Q: What does ωB97M-V/SMD//B3LYP-D4 give for the aqueous cleavage of the Si-N bond of SiF3-NHCH3 (a cluster model of SiCN) by HF (3 further explicit waters, etchant at 1 mol/L, associative path) (remark: this method missed its lab check; ωB97M-V's Si-N barriers are far below those from measured etch rates)?
A: The Gibbs free energy barrier at 25 °C (largest rise from the reactants or any preceding minimum) is 77.9 kJ mol⁻¹ and the log10 of the per-bond transition state theory rate in s⁻¹ at 25 °C in 1 M etchant is -0.9.

Q: What does LAK on r2SCAN geometries give for F-43m BAs with [Se_As] = 2.3×10²¹ cm⁻³ (6.25% of As sites) (periodic neutral impurities, r2SCAN lattice of the undoped host, spin-orbit coupling neglected) (remark: not checked against measurements)?
A: The Fermi-surface band velocity as a fraction of the undoped band's, corrected for folding by the dopant superlattice is 0.97, the spectral weight of the band crossing EF after unfolding is 89 %, the Se-projected weight of the band at EF is 9.0 % and the host band weight on the substitution site before doping (at the Fermi surface) is 3.5 %.

Task: estimate the RPBE//rev-vdW-DF2 result for the reaction HfCp2Cl2(g) + SiCl4(g) + 8 H2(g) → HfSi(s) + 5 C2H4(g) + 6 HCl(g) (remark: this method missed its lab check, putting depositions too far uphill).
Answer: ΔE_elec of reaction 4.84 eV, reaction free energy ΔG(T = 200 °C, pi = 1 bar for each gas) 3.76 eV, reaction free energy ΔG(T = 300 °C, pi = 1 bar for each gas) 3.40 eV and reaction free energy ΔG(T = 400 °C, pi = 1 bar for each gas) 3.06 eV

Task: estimate the G0W0@ωB97X-D3(BJ)//ωB97X-D3(BJ) result for gaseous Cu(acac)(N2) (name: (acetylacetonato)(dinitrogen)copper) (remark: not checked against measurements).
Answer: IE of occupied level 7, numbered from the top with degenerate levels merged 10.8 eV, IE of occupied level 8, numbered from the top with degenerate levels merged 12.2 eV, IE of occupied level 9, numbered from the top with degenerate levels merged 12.8 eV, IE of occupied level 10, numbered from the top with degenerate levels merged 13.4 eV, IE of occupied level 11, numbered from the top with degenerate levels merged 13.6 eV and IE of occupied level 12, numbered from the top with degenerate levels merged 14.1 eV